Calculated properties

- amorphous InGaZnO_x (In/Ga/Zn molar ratio 2/1/3), Zn atom (bonded to 5 O; to 4 O without the defect; 2.71 Å from the defect) at interstitial H (charge +1; as a hydroxyl; nearest metals In at 2.4 Å, Zn at 2.4 Å, Zn at 2.5 Å, Zn at 2.6 Å and Zn at 2.7 Å): DFT (r2SCAN) (remark: not checked against measurements; a learned potential made the glass; without the cell's charged background, about 0.2 eV higher per unit of positive charge; with the core hole its sign may differ) initial-state Zn 1s binding-energy shift (relative to its element's mean in the defect-free film) -0.23 eV, initial-state Zn 1s binding-energy shift (relative to the same atom without the defect) -0.10 eV
- amorphous In-Ga-Zn oxide (In:Ga:Zn = 3:2:1), Zn atom (bonded to 5 O; 3.95 Å from the defect) at an O vacancy with one H 6.8 Å away (charge +1; as H on metal; the missing O was bonded to 2 In, 1 Ga and 1 Zn; the metals nearest to the vacant site are Zn at 1.9 Å, In at 1.9 Å, Ga at 2.3 Å, In at 2.5 Å and In at 3.4 Å): DFT (r2SCAN) (remark: not checked against measurements; a learned potential made the glass; includes a lasting rearrangement of the glass; without the cell's charged background, about 0.2 eV higher per unit of positive charge; with the core hole its sign may differ) initial-state Zn 1s binding-energy shift (relative to its element's mean in the defect-free film) -0.20 eV, initial-state Zn 1s binding-energy shift (relative to the same atom without the defect) 0.14 eV
- amorphous InGaZnO_x (In/Ga/Zn molar ratio 1/3/6), Zn atom (neighbours O at 1.89, 1.98, 2.01 and 2.48 Å; nearest metal Ga at 2.90 Å; 3.95 Å from the defect) at interstitial H (charge +1; as a hydroxyl; nearest metals Ga at 2.4 Å, Zn at 2.6 Å, Zn at 2.6 Å, Ga at 2.8 Å and Zn at 3.1 Å): DFT (r2SCAN) (remark: not checked against measurements; a learned potential made the glass; without the cell's charged background, about 0.2 eV higher per unit of positive charge; with the core hole its sign may differ) initial-state Zn 1s binding-energy shift (relative to its element's mean in the defect-free film) 1.06 eV, initial-state Zn 1s binding-energy shift (relative to the same atom without the defect) 0.37 eV
- amorphous InGaZnO_x (In/Ga/Zn molar ratio 5/1/6), Zn atom (bonded to 3 O and 1 H; to 4 O without the defect; 1.71 Å from the defect) at an O vacancy holding one H (charge -1; as H on metal; the missing O was bonded to 1 In, 1 Ga and 2 Zn; nearest metals Ga at 1.5 Å, Zn at 1.9 Å, In at 2.0 Å, Zn at 2.7 Å and Zn at 2.8 Å): DFT (r2SCAN) (remark: not checked against measurements; a learned potential made the glass; it may ionize in a larger cell; metals trap two of the electrons, and in HSE06 such forms are almost never as stable as charge +1; without the cell's charged background, about 0.2 eV higher per unit of positive charge; with the core hole its sign may differ) initial-state Zn 1s binding-energy shift (relative to its element's mean in the defect-free film) 0.18 eV, initial-state Zn 1s binding-energy shift (relative to the same atom without the defect) 0.19 eV
- non-crystalline InGaZnO4 formed by cooling at 3 kelvin per picosecond, Zn atom (bonded to 4 O; to 5 O without the defect; 3.60 Å from the defect) at an O vacancy (charge 0; the missing O was bonded to 2 In and 2 Zn; nearest metals In at 1.9 Å, In at 1.9 Å, Zn at 2.2 Å, Zn at 2.3 Å and Ga at 3.4 Å): DFT (r2SCAN) (remark: not checked against measurements; a learned potential made the glass; with the core hole its sign may differ) initial-state Zn 1s binding-energy shift (relative to its element's mean in the defect-free film) 0.26 eV, initial-state Zn 1s binding-energy shift (relative to the same atom without the defect) 0.41 eV
- amorphous In-Ga-Zn oxide (In:Ga:Zn = 2:1:1), Zn atom (bonded to 4 O; 3.49 Å from the defect) at an O vacancy holding one H (charge -1; as H on metal; the missing O was bonded to 1 In and 2 Ga; nearest metals Ga at 1.9 Å, Ga at 2.0 Å, In at 2.3 Å, In at 3.0 Å and Zn at 3.5 Å): DFT (r2SCAN) (remark: not checked against measurements; a learned potential made the glass; it may ionize in a larger cell; metals trap two of the electrons, and in HSE06 such forms are almost never as stable as charge +1; without the cell's charged background, about 0.2 eV higher per unit of positive charge; with the core hole its sign may differ) initial-state Zn 1s binding-energy shift (relative to its element's mean in the defect-free film) 0.02 eV, initial-state Zn 1s binding-energy shift (relative to the same atom without the defect) -0.30 eV
- amorphous GaZnO_x (Ga/Zn = 1/5), Zn atom (with a share of the trapped electrons; neighbours O at 1.94, 2.04 and 2.08 Å; nearest metal Zn at 2.40 Å; 4.01 Å from the defect) at interstitial H (charge -1; as a hydroxyl; nearest metals Zn at 2.3 Å, Zn at 2.3 Å, Ga at 2.4 Å, Zn at 2.4 Å and Zn at 2.6 Å): DFT (r2SCAN) (remark: not checked against measurements; a learned potential made the glass; it may ionize in a larger cell; metals trap two of the electrons, and in HSE06 such forms are almost never as stable as charge +1; without the cell's charged background, about 0.2 eV higher per unit of positive charge; with the core hole its sign may differ) initial-state Zn 1s binding-energy shift (relative to its element's mean in the defect-free film) 0.14 eV, initial-state Zn 1s binding-energy shift (relative to the same atom without the defect) 0.20 eV
- amorphous In-Ga-Zn oxide (In:Ga:Zn = 1:3:2), Zn atom (bonded to 5 O; to 4 O without the defect; 2.50 Å from the defect) at an O vacancy holding two H (charge +2; as one H on metal and a hydroxyl; the missing O was bonded to 1 Ga and 3 Zn; nearest metals Zn at 1.8 Å, Zn at 1.9 Å, Ga at 2.2 Å, Zn at 2.9 Å and Ga at 3.3 Å): DFT (r2SCAN) (remark: not checked against measurements; a learned potential made the glass; without the cell's charged background, about 0.2 eV higher per unit of positive charge; with the core hole its sign may differ) initial-state Zn 1s binding-energy shift (relative to its element's mean in the defect-free film) -0.41 eV, initial-state Zn 1s binding-energy shift (relative to the same atom without the defect) 0.07 eV
- amorphous InZnO_x (In/Zn = 1/3), Zn atom (bonded to 5 O; to 4 O without the defect; 2.71 Å from the defect) at interstitial H (charge -1; as a hydroxyl; nearest metals Zn at 2.2 Å, Zn at 2.4 Å, Zn at 2.5 Å, Zn at 2.5 Å and Zn at 2.6 Å): DFT (r2SCAN) (remark: not checked against measurements; a learned potential made the glass; it may ionize in a larger cell; metals trap two of the electrons, and in HSE06 such forms are almost never as stable as charge +1; without the cell's charged background, about 0.2 eV higher per unit of positive charge; with the core hole its sign may differ) initial-state Zn 1s binding-energy shift (relative to its element's mean in the defect-free film) -0.12 eV, initial-state Zn 1s binding-energy shift (relative to the same atom without the defect) -0.36 eV
- amorphous In-Zn oxide (In:Zn = 1:2), Zn atom (bonded to 4 O; 3.08 Å from the defect) at an O vacancy holding two H (charge 0; as two H on metals; the missing O was bonded to 1 In and 3 Zn; nearest metals Zn at 1.8 Å, In at 1.8 Å, Zn at 2.2 Å, Zn at 2.7 Å and In at 3.2 Å): DFT (r2SCAN) (remark: not checked against measurements; a learned potential made the glass; with the core hole its sign may differ) initial-state Zn 1s binding-energy shift (relative to its element's mean in the defect-free film) -0.25 eV, initial-state Zn 1s binding-energy shift (relative to the same atom without the defect) 0.02 eV
- amorphous Ga-Zn oxide (Ga:Zn = 1:1), Zn atom (bonded to 4 O; 2.86 Å from the defect) at an O vacancy holding two H (charge 0; as two H on metals; the missing O was bonded to 2 Ga and 1 Zn; nearest metals Ga at 1.7 Å, Ga at 2.0 Å, Zn at 2.4 Å, Zn at 3.0 Å and Zn at 3.3 Å): DFT (r2SCAN) (remark: not checked against measurements; a learned potential made the glass; with the core hole its sign may differ) initial-state Zn 1s binding-energy shift (relative to its element's mean in the defect-free film) -0.17 eV, initial-state Zn 1s binding-energy shift (relative to the same atom without the defect) -0.07 eV
- amorphous GaZnO_x (Ga/Zn = 1/2), Zn atom (with a share of the trapped electrons; neighbours O at 2.00, 2.13 and 2.19 Å; nearest metal Ga at 2.70 Å; 1.56 Å from the defect) at an O vacancy (charge 0; the missing O was bonded to 1 Ga and 2 Zn; nearest metals Zn at 1.6 Å, Zn at 1.6 Å, Ga at 1.6 Å, Zn at 3.3 Å and Zn at 3.4 Å): DFT (r2SCAN) (remark: not checked against measurements; a learned potential made the glass; with the core hole its sign may differ) initial-state Zn 1s binding-energy shift (relative to its element's mean in the defect-free film) 1.16 eV, initial-state Zn 1s binding-energy shift (relative to the same atom without the defect) 1.26 eV